transition-state theory on r2SCAN+rVV10 predicts that the reaction O-Si(OMe)3* + H2O → O-Si(OH)(OMe)2* + MeOH (co-reactant's ligand exchange; following O-H* + Si(OMe)4 → O-Si(OMe)3* + MeOH; the grafted Si is bonded to one O of the surface) on amorphous SiO2 surface with an OH density of 4.1 nm⁻² (1.45 nm² cell) (remark: this method missed its lab check on barriers; a higher saddle may lie on the way; one patch of a glass that a learned potential made) has a log10 of the gas-surface reaction rate in s⁻¹ per free site at a reactant gas pressure of 1 Torr and 100 °C of -5.0, a log10 of the gas-surface reaction rate in s⁻¹ per free site at a reactant gas pressure of 1 Torr and 200 °C of -3.8, a log10 of the gas-surface reaction rate in s⁻¹ per free site at a reactant gas pressure of 1 Torr and 300 °C of -3.0, a log10 of the gas-surface reaction rate in s⁻¹ per free site at a reactant gas pressure of 1 Torr and 400 °C of -2.4, a log10 k (s⁻¹) for barrier crossing from the adsorbed state, 100 °C of -1.0 and a log10 k (s⁻¹) for barrier crossing from the adsorbed state, 200 °C of 1.5.
transition-state theory on HSE06-D3(BJ)//r2SCAN+rVV10 gives the reaction NH3(g) → NH2* + H* (dissociative adsorption; NH2 goes to the In atom and H to the As atom) at two bonded surface atoms (bare In and bare As) on clean (110) face of InAs (1.57 nm² cell) (remark: r2SCAN+rVV10 missed its lab check on barriers) a log10 of the gas-surface reaction rate in s⁻¹ per free site at a reactant gas pressure of 1 Torr and 400 °C of -4.3, a log10 of the gas-surface reaction rate in s⁻¹ per free site at a reactant gas pressure of 1 Torr and 550 °C of -2.9, a log10 of the gas-surface reaction rate in s⁻¹ per free site at a reactant gas pressure of 1 Torr and 700 °C of -1.9, a log10 k (s⁻¹) for barrier crossing from the adsorbed state, 400 °C of -2.1, a log10 k (s⁻¹) for barrier crossing from the adsorbed state, 550 °C of 0.7 and a log10 k (s⁻¹) for barrier crossing from the adsorbed state, 700 °C of 2.7.
transition-state theory on RPBE//r2SCAN+rVV10 gives the ligand transfer F* + SOCl2 → Cl* + SOFCl, which hands Cl to a top Zr atom (originally bonded to 6 F) on β-phase ZrF4(100) (1.54 nm² cell) (remark: r2SCAN+rVV10 missed its lab check on barriers; a higher saddle may lie on the way; a lower path may exist) a log10 of the rate of passing over the activation barrier in s⁻¹ per available site, gas reactant at 1 Torr, 150 °C of -13.9, a log10 of the rate of passing over the activation barrier in s⁻¹ per available site, gas reactant at 1 Torr, 250 °C of -11.2 and a log10 of the rate of passing over the activation barrier in s⁻¹ per available site, gas reactant at 1 Torr, 350 °C of -9.3.
transition-state theory on rev-vdW-DF2//r2SCAN+rVV10 predicts that the reaction Si2Cl6 → SiCl3* + SiCl3* (dissociative adsorption; SiCl3 = trichlorosilyl) on clean MgO(100) (1.41 nm² cell) (remark: r2SCAN+rVV10 missed its lab check on barriers) has a log10 of the gas-surface reaction rate in s⁻¹ per free site at a reactant gas pressure of 1 Torr and 300 °C of -3.2, a log10 of the gas-surface reaction rate in s⁻¹ per free site at a reactant gas pressure of 1 Torr and 400 °C of -2.7, a log₁₀ of the first-order rate constant for crossing the barrier from the start of the path, in s⁻¹, at 100 °C of 3.1, a log₁₀ of the first-order rate constant for crossing the barrier from the start of the path, in s⁻¹, at 200 °C of 5.0, a log₁₀ of the first-order rate constant for crossing the barrier from the start of the path, in s⁻¹, at 300 °C of 6.2 and a log₁₀ of the first-order rate constant for crossing the barrier from the start of the path, in s⁻¹, at 400 °C of 7.1.
transition-state theory on rev-vdW-DF2//r2SCAN+rVV10 predicts that the reaction SiCl3CH3(g) → SiCl2CH3* + Cl* (dissociative adsorption) at the two atoms of one dimer (bare Si and bare Si) on otherwise H-covered 3C-SiC(001)-2×1 (1.52 nm² cell) (remark: r2SCAN+rVV10 missed its lab check on barriers) has a log10 of the gas-surface reaction rate in s⁻¹ per free site at a reactant gas pressure of 1 Torr and 1100 °C of 1.7, a log10 of the gas-surface reaction rate in s⁻¹ per free site at a reactant gas pressure of 1 Torr and 1350 °C of 1.6, a log10 of the gas-surface reaction rate in s⁻¹ per free site at a reactant gas pressure of 1 Torr and 1600 °C of 1.6, a log10 k (s⁻¹) for barrier crossing from the adsorbed state, 1100 °C of 11.3 and a log10 k (s⁻¹) for barrier crossing from the adsorbed state, 1350 °C of 11.3.
transition-state theory on r2SCAN+rVV10 gives the etch step (*Si)(*SiH)2Si(OCH3) + HF(g) → (*Si)(*SiH)SiF(OCH3) + *SiH2 (HF breaking the Si-Si chain bond) on (110)-oriented silicon in which every top surface atom carries one H atom (1.25 nm² cell) (remark: this method missed its lab check on barriers) a log₁₀[r(1 Torr, 25 °C)/s⁻¹] for reaction from the gas phase (r per free site) of -19.9, a log₁₀[r(1 Torr, 250 °C)/s⁻¹] for reaction from the gas phase (r per free site) of -10.2, a log₁₀[r(1 Torr, 600 °C)/s⁻¹] for reaction from the gas phase (r per free site) of -4.9, a log₁₀ of the surface reaction rate constant k (s⁻¹) from the adsorbed state at 25 °C of -15.7, a log₁₀ of the surface reaction rate constant k (s⁻¹) from the adsorbed state at 250 °C of -3.6 and a log₁₀ of the surface reaction rate constant k (s⁻¹) from the adsorbed state at 600 °C of 2.9.
transition-state theory on RPBE//r2SCAN+rVV10 gives the etch step (*N)2SiF2 + HCl(g) → (*N)SiClF2 + *NH (HCl breaking the Si-N back bond; once the site has reacted with 1 HF) on β-Si3N4(10-10) slab capped with 4.5 NH2/nm² and 4.5 NH/nm² (1.32 nm² cell) (remark: r2SCAN+rVV10 missed its lab check on barriers; a higher saddle may lie on the way; the saddle covers only a later part of the step) a log₁₀[r(1 Torr, 250 °C)/s⁻¹] for reaction from the gas phase (r per free site) of -13.3 and a log₁₀[r(1 Torr, 600 °C)/s⁻¹] for reaction from the gas phase (r per free site) of -7.1.
transition-state theory on rev-vdW-DF2//r2SCAN+rVV10 predicts that the etch step (*Ge)(*Si)GeF2 + HF(g) → (*Si)GeF3 + *GeH (HF breaking the Ge-Ge back bond; once the site has reacted with 1 HF) on Si0.5Ge0.5(100)-(2×1), with one H on each dimer atom (at the Ge that starts bonded to F at 1.75, F at 1.77, Si at 2.39 and Ge at 2.43 Å, whose 2.43 Å bond breaks, 1.22 nm² cell) (remark: r2SCAN+rVV10 missed its lab check on barriers; one random arrangement of the alloy) has a log₁₀[r(1 Torr, 25 °C)/s⁻¹] for reaction from the gas phase (r per free site) of -20.1, a log₁₀[r(1 Torr, 250 °C)/s⁻¹] for reaction from the gas phase (r per free site) of -10.2, a log₁₀[r(1 Torr, 600 °C)/s⁻¹] for reaction from the gas phase (r per free site) of -4.9, a log₁₀ of the surface reaction rate constant k (s⁻¹) from the adsorbed state at 25 °C of -16.9, a log₁₀ of the surface reaction rate constant k (s⁻¹) from the adsorbed state at 250 °C of -4.3 and a log₁₀ of the surface reaction rate constant k (s⁻¹) from the adsorbed state at 600 °C of 2.4.
transition-state theory on rev-vdW-DF2//r2SCAN+rVV10 gives the reaction SiH2Cl2(g) + H* → SiH2Cl* + HCl(g) (exchange with a surface group; the molecule's Cl atom bonds to the surface group's H atom, and the rest of the molecule stays on the surface) at a surface Ga atom on H/GaN(0001) (H on three top atoms in four, 1.05 nm² cell) (remark: not checked against measurements; the products lie above the transition state) a log10 of the gas-surface reaction rate in s⁻¹ per free site at a reactant gas pressure of 1 Torr and 700 °C of 0.2, a log10 of the gas-surface reaction rate in s⁻¹ per free site at a reactant gas pressure of 1 Torr and 900 °C of 0.5, a log10 of the gas-surface reaction rate in s⁻¹ per free site at a reactant gas pressure of 1 Torr and 1100 °C of 0.8, a log10[k(700 °C)/s⁻¹], starting from an intermediate of 7.5, a log10[k(900 °C)/s⁻¹], starting from an intermediate of 8.3 and a log10[k(1100 °C)/s⁻¹], starting from an intermediate of 8.9.
transition-state theory on rev-vdW-DF2//r2SCAN+rVV10 predicts that the etch step (*Ge)3GeBr + H2O(g) → (*Ge)2GeBr(OH) + *GeH (H2O breaking the Ge-Ge back bond) on Ge(111) with a full layer of H, one on each top Ge atom (1.25 nm² cell) (remark: r2SCAN+rVV10 missed its lab check on barriers) has a log10 of the rate of passing over the activation barrier in s⁻¹ per available site, gas reactant at 1 Torr, 25 °C of -30.4, a log10 of the rate of passing over the activation barrier in s⁻¹ per available site, gas reactant at 1 Torr, 250 °C of -16.4, a log10 of the rate of passing over the activation barrier in s⁻¹ per available site, gas reactant at 1 Torr, 600 °C of -8.7, a log10 k (k in s⁻¹) at 25 °C, starting from the adsorbed state of -24.4 and a log10 k (k in s⁻¹) at 250 °C, starting from the adsorbed state of -9.4.
transition-state theory on RPBE//r2SCAN+rVV10 predicts that the reaction H2(g) + CH3* → H* + CH4(g) (exchange with a surface group; the molecule's H atom bonds to the surface group's C atom, and the rest of the molecule stays on the surface) at a surface In atom on otherwise clean A-face InP(111) in the 2×2 reconstruction (a neighbouring P bears H, 1.80 nm² cell) (remark: not checked against measurements) has a log10 of the gas-surface reaction rate in s⁻¹ per free site at a reactant gas pressure of 1 Torr and 400 °C of -7.5, a log10 of the gas-surface reaction rate in s⁻¹ per free site at a reactant gas pressure of 1 Torr and 550 °C of -5.6 and a log10 of the gas-surface reaction rate in s⁻¹ per free site at a reactant gas pressure of 1 Torr and 700 °C of -4.2.
transition-state theory on RPBE//r2SCAN+rVV10 predicts that the reaction N-H* + SiCl4 → N-SiCl3* + HCl (first ligand exchange) on NH-terminated TiN(111) with NH at every N site of the next layer (0.93 nm² cell) (remark: r2SCAN+rVV10 missed its lab check on barriers; a higher saddle may lie on the way) has a log10 of the gas-surface reaction rate in s⁻¹ per free site at a reactant gas pressure of 1 Torr and 100 °C of -28.5, a log10 of the gas-surface reaction rate in s⁻¹ per free site at a reactant gas pressure of 1 Torr and 200 °C of -22.2, a log10 of the gas-surface reaction rate in s⁻¹ per free site at a reactant gas pressure of 1 Torr and 300 °C of -18.1 and a log10 of the gas-surface reaction rate in s⁻¹ per free site at a reactant gas pressure of 1 Torr and 400 °C of -15.2.